First-principles data

With r2SCAN+rVV10, we obtain for Bi3 Ga1 S3 Se2 Te1 [Pm, #6] a hole mass (harmonic mean over directions) of 0.593 m_e and an energy of mixing from Bi3GaS3Te3 and Bi3GaS3Se3 in the Pm structure of 4.653 meV/atom.
With PBEsol+DMFT, we obtain for a (1 0 0) slab of C1 Mn2 Sc2 Si2 [I4/mmm, #139] (thickness t = 5.7 Å) a largest lasting moment of a d shell in the paramagnet of 2.661 μB and a largest instantaneous moment of a d shell of 3.032 μB.
With r²SCAN, we obtain for a (0 1 0) slab of yttrium scandium indium nitride (YScIn₂N₄) [P2₁/m, #11] (thickness t = 5.0 Å) a calculated band gap of 0.9 eV.
Calculations on thortveitite-type calcium pyroarsenate with r²SCAN yield a calculated widest gap near the Fermi level of 4.469 eV and a calculated gap between filled and empty levels of 4.469 eV.
With PBEsol, we obtain for a (1 1 0) slab of Hf₄CuZn₃ intermetallic [P4/mmm, #123] (thickness t = 4.6 Å) a work function of 4.1 eV.
With r2SCAN+D4, we obtain for the (110) surface of MgZnS2 [I-42d] (3.9 Å film) an electron affinity of 3.0 eV.
Calculations on TaO [Pm-3m] with vdW-DF3-opt2 yield a density of states within about 0.4 eV of the Fermi level of 0.329 states/eV per atom.
Calculations on Ge(O) (2-fold site) in monoclinic zinc molybdate (12.5% Ge-doped) with HSE06 (remark: doubtful: two programs disagree under PBEsol) yield a mean distance from the doped site to its nearest neighbour of 1.854 Å.